According to DFT (r2SCAN), Y3C2 (yttrium carbide) (No. 164) has a phonon-limited resistivity at 300 K along the best direction in r2SCAN, with any correction for spin-orbit coupling of 29.15 μΩ cm.
According to DFT (r2SCAN), LiZr3N4 (lithium zirconium nitride) (No. 221) (spin-orbit: if heavy) has a phonon-limited resistivity at 300 K along the best direction in r2SCAN, with any correction for spin-orbit coupling of 20.80 μΩ cm, a ratio of the highest to the lowest resistivity by direction in r2SCAN, with any correction for spin-orbit coupling of 1.00, a phonon-limited resistivity at 77 K by Ziman's formula of 1.30 μΩ cm, a rise of the phonon-limited resistivity with temperature at 300 K in r2SCAN, with any correction for spin-orbit coupling of 0.476 % per K, a Drude lifetime of the electrons at 300 K in r2SCAN, with any correction for spin-orbit coupling of 9.2 fs and a plasma energy in r2SCAN, with any correction for spin-orbit coupling of 5.06 eV.
According to DFT (r2SCAN), Li3Pd4Be16Al intermetallic (No. 160) has a phonon-limited resistivity at 300 K along the best direction in r2SCAN, with any correction for spin-orbit coupling of 17.55 μΩ cm.
According to DFT (r2SCAN), Zr2CH2 (P-3m1) (spin-orbit: if heavy) has a phonon-limited resistivity at 300 K along the best direction in r2SCAN, with any correction for spin-orbit coupling of 7.93 μΩ cm, a ratio of the highest to the lowest resistivity by direction in r2SCAN, with any correction for spin-orbit coupling of 1.04, a phonon-limited resistivity at 77 K by Ziman's formula of 0.61 μΩ cm, a rise of the phonon-limited resistivity with temperature at 300 K in r2SCAN, with any correction for spin-orbit coupling of 0.478 % per K, a Drude lifetime of the electrons at 300 K in r2SCAN, with any correction for spin-orbit coupling of 32.4 fs and a plasma energy in r2SCAN, with any correction for spin-orbit coupling of 4.34 eV.
At the DFT (r2SCAN) level, MgSi (magnesium silicide) (No. 11) shows a phonon-limited resistivity at 300 K along the best direction in r2SCAN, with any correction for spin-orbit coupling of 29.87 μΩ cm.
At the DFT (r2SCAN) level, P1 S4 Ti5 (No. 187) (spin-orbit: if heavy) shows a phonon-limited resistivity at 300 K along the best direction in r2SCAN, with any correction for spin-orbit coupling of 42.37 μΩ cm, a ratio of the highest to the lowest resistivity by direction in r2SCAN, with any correction for spin-orbit coupling of 10.94, a phonon-limited resistivity at 77 K by Ziman's formula in r2SCAN, with any correction for spin-orbit coupling of 4.92 μΩ cm, a rise of the phonon-limited resistivity with temperature at 300 K in r2SCAN, with any correction for spin-orbit coupling of 0.410 % per K, a Drude lifetime of the electrons at 300 K in r2SCAN, with any correction for spin-orbit coupling of 17.0 fs and a plasma energy in r2SCAN, with any correction for spin-orbit coupling of 2.17 eV.
According to DFT (r2SCAN), Ti3BeB5 (Pmma) has a phonon-limited resistivity at 300 K along the best direction in r2SCAN, with any correction for spin-orbit coupling of 7.32 μΩ cm.
At the DFT (r2SCAN) level, GaAl4 intermetallic (No. 87) (spin-orbit: if heavy) shows a phonon-limited resistivity at 300 K along the best direction in r2SCAN, with any correction for spin-orbit coupling of 3.40 μΩ cm, a ratio of the highest to the lowest resistivity by direction in r2SCAN, with any correction for spin-orbit coupling of 1.07, a phonon-limited resistivity at 77 K by Ziman's formula in r2SCAN, with any correction for spin-orbit coupling of 0.46 μΩ cm, a rise of the phonon-limited resistivity with temperature at 300 K in r2SCAN, with any correction for spin-orbit coupling of 0.379 % per K, a Drude lifetime of the electrons at 300 K in r2SCAN, with any correction for spin-orbit coupling of 10.1 fs and a plasma energy in r2SCAN, with any correction for spin-orbit coupling of 11.65 eV.